Within ωB97X-D3(BJ), the transition state of the gas-phase ligand exchange TiCpCl3 + SiH3N(CH3)2 → Ti(N(CH3)2)CpCl2 + SiH3Cl (singlet path) is found to have a length of the Ti-Cl bond being cleaved of 2.87 Å, a Mayer bond order of the breaking Ti–Cl bond of 0.31, a length of the Si-N bond being cleaved of 2.33 Å, a Mayer bond order of the breaking Si–N bond of 0.31, a forming Ti–N bond length of 1.98 Å and a Mayer bond index for the forming Ti-N bond of 0.82. the reactant complex of the gas-phase abstraction Ti(N(CH3)2)2Cl2 + CH3 → Ti(N(CH3)2)2Cl + CH3Cl (doublet) was studied in ωB97X-D3(BJ), where its interatomic distance R(Ti-Cl) for the bond cleaved during the reaction equals 2.25 Å, its MBO of the Ti–Cl bond that breaks in the reaction equals 1.03, its C–Cl distance (bond formed in the reaction) equals 3.36 Å and its Mayer bond order of the C–Cl bond formed in the reaction equals 0.00.